Pb<sub>8</sub>S<sub>2</sub>Se<sub>3</sub>Te<sub>3</sub> (Pmm2), under uniaxial strain of -1% in the [001] direction by DFT-PBE (remark: doubtful) -> CBM effective mass 0.84 m_e
MgZn<sub>2</sub>S<sub>3</sub> (P3m1) by TASK -> CBM effective mass 0.26 m_e
matlockite (PbFCl) (P4/nmm), biaxially strained by +3% in the (001) plane by DFT (LDA) -> CBM effective mass 0.43 m_e
Hf<sub>3</sub>ZrS<sub>4</sub>Se<sub>4</sub> (P3m1), biaxially strained by +1.6% in the (0001) plane by PBE+D3(BJ) -> CBM effective mass 0.58 m_e
Mg<sub>6</sub>ZnS<sub>7</sub> (R-3m), under uniaxial strain of -0.75% in the [0001] direction by DFT-PBE -> CBM effective mass 0.41 m_e
Na3AlP2 (C2/c), -4.5% biaxial strain in the (001) plane, other dimensions held by DFT-PBEsol (remark: doubtful: it relaxed to a cell whose proportions differ from the given one's by over 8%) -> CBM effective mass 0.48 m_e
Ga<sub>4</sub>Cl<sub>7</sub> (R-3m), under 6 GPa pressure by rev-vdW-DF2 -> CBM effective mass 0.50 m_e
CaSeO4 (F-43m) by revPBE+D3(BJ) -> CBM effective mass 0.42 m_e
Ge<sub>3</sub>Si<sub>3</sub>N<sub>8</sub> (Cc), biaxially strained by +2% in the (100) plane by DFT-PBE -> CBM effective mass 0.35 m_e
TiSn<sub>2</sub>SiO<sub>8</sub> (P-1) by BLYP -> CBM effective mass 1.29 m_e
In<sub>3</sub>Al<sub>2</sub>P<sub>5</sub> (I-4m2), biaxially strained by +2% in the (001) plane by r2SCAN+D4 -> CBM effective mass 0.25 m_e
novgorodovaite (CaCH<sub>2</sub>O<sub>3</sub>Cl) by BLYP (remark: doubtful) -> CBM effective mass 3.53 m_e